DFT results

(010)-oriented ScSi contact on (001)-oriented silicon, with bismuth substituted for silicon at the interface, impurity sheet density 0.42×10¹⁴ cm⁻² | r2SCAN (remark: the Fermi level reaches a band edge; an idealized interface; this method failed its lab check) | shift of the electron barrier (doped less clean) 0.00 eV
Si→Sb substitution at the CoSi₂/Si(111) interface (type A), impurity sheet density 0.65×10¹⁴ cm⁻² | r2SCAN (remark: an idealized interface; this method failed its lab check) | shift of the electron barrier (doped less clean) -0.06 eV
F as an interstitial at the interface of Ti3SiC2(0001) on 4H-SiC(0001), 3.05×10¹⁴ per cm² | r2SCAN (remark: a lone dopant may differ; an idealized interface; this method failed its lab check on Si and Ge) | shift of the electron barrier (doped less clean) -0.42 eV
Ag(110) contact on GaAs(110) with As replaced by S at the interface, impurity sheet density 2.2×10¹⁴ cm⁻² | r2SCAN (remark: a lone dopant may differ; an idealized interface; this method failed its lab check on Si and Ge) | shift of the electron barrier (doped less clean) -0.02 eV
(010)-oriented NiGe contact on (001)-oriented germanium, with gallium substituted for germanium at the interface, impurity sheet density 1.55×10¹⁴ cm⁻² | HSE06 (remark: a coarse k-mesh; an idealized interface; the same calculation in r2SCAN failed its lab check) | shift of the electron barrier (doped less clean) 0.00 eV
Mg in place of Ga at the interface of Pd(001) on GaAs(001), 1.56×10¹⁴ per cm² | r2SCAN (remark: the Fermi level reaches a band edge; an idealized interface; this method failed its lab check on Si and Ge) | shift of the electron barrier (doped less clean) 0.37 eV
(110)-oriented WSi₂ contact on (111)-oriented silicon, with antimony substituted for silicon at the interface, impurity sheet density 1.95×10¹⁴ cm⁻² | HSE06 (remark: a nearly equal site gives another shift; an idealized interface; the same calculation in r2SCAN failed its lab check) | shift of the electron barrier (doped less clean) -0.38 eV
(010)-oriented TiGe₂ contact on (001)-oriented germanium, with antimony substituted for germanium at the interface, impurity sheet density 1.24×10¹⁴ cm⁻² | r2SCAN (remark: the Fermi level reaches a band edge; an idealized interface; this method failed its lab check) | shift of the electron barrier (doped less clean) -0.05 eV